HISS run on monoclinic HfO2 in P21/c, W on Hf's site next to a vacancy of O, on the O site with 3 Hf neighbours at a mean 2.08 Å, net spin 2 μB at charge +2 and 1 μB at charge +1, in a metastable form at charge +2 and +1 (remark: this method missed its lab check) finished: (2+/+) thermodynamic transition level above the valence band edge = 4.04 eV, (2+/+) thermodynamic transition level below the conduction band edge = 2.54 eV
r²SCAN with HSE06 band edges run on wurtzite indium nitride in P63mc, #186, Ag_In (remark: an unsure finite-size correction; less sure for a partly filled d or f shell; a charge may not be stable; this method missed its lab check) finished: (2+/+) thermodynamic transition level above the valence band edge = 0.11 eV, (2+/+) thermodynamic transition level below the conduction band edge = 0.57 eV
DD-r²SCAN run on wurtzite AlN in P63mc, Zn on Al's site next to a vacancy of N, net spin 1 μB at charge -1 and 0 μB at charge -2 finished: (-/2-) thermodynamic transition level above the valence band edge = 6.10 eV, (-/2-) thermodynamic transition level below the conduction band edge = 0.54 eV
HSE run on zinc-blende SiGe in F-43m, B on Si's site next to a vacancy of Si, an ordered alloy, net spin 0 μB at charge +1 and 1 μB at charge 0 (remark: the same atoms are lower as another defect) finished: (+/0) thermodynamic transition level above the valence band edge = 0.14 eV, (+/0) thermodynamic transition level below the conduction band edge = 0.95 eV
r²SCAN run on Si2N2O in Cmc21, Ti on Si's site, net spin 0 μB at charge 0 and 1 μB at charge -1 (remark: this method missed its lab check) finished: (0/-) thermodynamic transition level above the valence band edge = 3.92 eV, (0/-) thermodynamic transition level below the conduction band edge = 1.71 eV
r²SCAN run on HfZrO4 in Pc, Ta on Hf's site next to interstitial H, net spin 0 μB at charge -2 and 1 μB at charge -3 (remark: this method missed its lab check) finished: (2-/3-) thermodynamic transition level above the valence band edge = 4.35 eV, (2-/3-) thermodynamic transition level below the conduction band edge = 0.11 eV
HSE run on diamond cubic silicon in Fd-3m, #227, complex formed by substitutional Au and vanadium in an interstitial position, lowest-energy configuration for each charge state (remark: the spin is unsure) finished: (+/0) thermodynamic transition level above the valence band edge = 0.30 eV, pressure derivative of the (+1/0) level position above the valence-band maximum = -5 meV/GPa, pressure coefficient of E_C − ε(+1/0) = -13 meV/GPa
DD-r²SCAN run on cubic zinc selenide, Ge_Zn, total spin moment of 0 μB in the +2 charge state and 1 μB in the +1 charge state finished: (2+/+) thermodynamic transition level above the valence band edge = 1.24 eV, (2+/+) thermodynamic transition level below the conduction band edge = 1.57 eV
DD-r²SCAN run on alpha-quartz germania in P3121, #152, F_O, total spin moment of 1 μB in the 0 charge state and 0 μB in the -1 charge state, with a metastable structure in the 0 charge state (remark: one charge is never the lowest (negative U); it has rearranged away from the named sites) finished: (0/-) thermodynamic transition level above the valence band edge = 5.12 eV, (0/-) thermodynamic transition level below the conduction band edge = 2.70 eV
HISS run on zincite (zinc oxide), As_O, total spin moment of 1 μB in the 0 charge state and 0 μB in the -1 charge state (remark: this method missed its lab check) finished: (0/-) thermodynamic transition level above the valence band edge = 2.51 eV, (0/-) thermodynamic transition level below the conduction band edge = 0.95 eV; vs measured: ZnO (P63mc): defect level above the valence band = 0.12 eV (for As, acceptor, activation energy), defect level above the valence band = 164 meV (for As, As-related acceptor, deeper of two, photoluminescence)
DD-PBE0 on r²SCAN geometries run on interstitial Zn in amorphous Y2O3, cell average, taking the minimum-energy configuration from each cell (remark: not checked against measurements; a learned potential made the glass) finished: (2+/0) thermodynamic transition level above the valence band edge = 4.09 eV
HSE run on α-aluminum oxide in R-3c, #167, Ge_Al–Zn_Al center, lowest-energy configuration for each charge state (remark: the pair may not be bound; its two charges lie on unlike sites or axes; not checked against measurements) finished: (0/2-) thermodynamic transition level above the valence band edge = 6.17 eV, pressure derivative of the (0/-2) level position above the valence-band maximum = 38 meV/GPa, pressure coefficient of E_C − ε(0/-2) = 13 meV/GPa
r²SCAN+rVV10 on r²SCAN geometries run on interstitial Au in amorphous Si2N2O, cell average, taking the minimum-energy configuration from each cell (remark: not checked against measurements; a learned potential made the glass) finished: (+/-) thermodynamic transition level above the valence band edge = 1.33 eV
DD-RSH-CAM run on bromellite (beryllium oxide), Nb_Be (remark: less sure for a partly filled d or f shell; a charge may not be stable; an unsure finite-size correction; the host's gap may be too wide) finished: (4-/5-) thermodynamic transition level above the valence band edge = 11.41 eV, (4-/5-) thermodynamic transition level below the conduction band edge = 0.25 eV
r²SCAN with HSE06 band edges run on B-niobium(V) oxide in C2/c, #15, Y_Nb (remark: less sure for a partly filled d or f shell; the host's gap is unsure; the carriers probably lie mostly on the host's atoms) finished: (0/2-) thermodynamic transition level above the valence band edge = 1.47 eV, (0/2-) thermodynamic transition level below the conduction band edge = 2.59 eV
DD-PBE0 on r²SCAN geometries run on interstitial Fe in organosilicate glass (SiCOH) with a methyl-to-Si ratio of 1, cell average, taking the minimum-energy configuration from each cell (remark: not checked against measurements; the glass is a bond-switching model) finished: (2+/+) thermodynamic transition level above the valence band edge = 4.65 eV, (+/0) thermodynamic transition level above the valence band edge = 5.12 eV, (0/-) thermodynamic transition level above the valence band edge = 7.91 eV
r²SCAN run on cubic boron arsenide in F-43m, #216, Be_B–C_As center, lowest-energy configuration for each charge state (remark: the pair may not be bound; not checked against measurements) finished: (-/2-) thermodynamic transition level above the valence band edge = 0.34 eV, pressure derivative of the (-1/-2) level position above the valence-band maximum = -1 meV/GPa, pressure coefficient of E_C − ε(-1/-2) = -6 meV/GPa
DD-r²SCAN run on diamond (carbon), Si_C–Vac_C center, total spin moment of 1 μB in the +1 charge state and 2 μB in the 0 charge state finished: (+/0) thermodynamic transition level above the valence band edge = 0.14 eV, (+/0) thermodynamic transition level below the conduction band edge = 5.44 eV
HSE run on cubic Y2O3 in Ia-3, Sb on Y's site, on the Y site with 6 O neighbours at a mean 2.28 Å, net spin 1 μB at charge -3 and 0 μB at charge -4 (remark: it has rearranged away from the named sites; one charge is never the lowest (negative U); the same atoms are lower as another defect) finished: (3-/4-) thermodynamic transition level above the valence band edge = 5.01 eV, (3-/4-) thermodynamic transition level below the conduction band edge = 0.65 eV
DD-RSH-CAM run on hexagonal lanthana, Ca_La (remark: r2SCAN misplaces the host's 4f levels; the host's gap may be too wide; this method missed its lab check) finished: (+/-) thermodynamic transition level above the valence band edge = 1.94 eV, (+/-) thermodynamic transition level below the conduction band edge = 4.29 eV
HISS run on 4H-silicon carbide in P63mc, #186, S_C–C_i center, hexagonal C site, spin moment 1 μB in charge state +1 and 0 μB in charge state 0, metastable in charge state +1 (remark: it has rearranged away from the named sites; this method missed its lab check) finished: (+/0) thermodynamic transition level above the valence band edge = 1.27 eV, (+/0) thermodynamic transition level below the conduction band edge = 2.42 eV
r²SCAN+rVV10 on r²SCAN geometries run on interstitial La in amorphous HfSiO4, cell average, taking the minimum-energy configuration from each cell (remark: not checked against measurements; a learned potential made the glass; charge or spin leaves the guest in some cells; a charge between them is left out, as it didn't stay on the guest) finished: (3+/+) thermodynamic transition level above the valence band edge = 3.32 eV
G0W0 from r²SCAN + r²SCAN relaxation energies run on Ga3AlP4 in P-43m, Ta on Ga's site, an ordered alloy (remark: spin-orbit coupling matters here, and is left out; less sure for a partly filled d or f shell; not converged with the cell's size; not checked against measurements) finished: (2+/+) thermodynamic transition level above the valence band edge = 0.62 eV
DD-PBE0 on r²SCAN geometries run on an extra Ga atom in amorphous SiOₓ with x = 1.75, mean over cells' lowest sites (remark: not checked against measurements; the glass is a bond-switching model) finished: (+/0) thermodynamic transition level above the valence band edge = 4.89 eV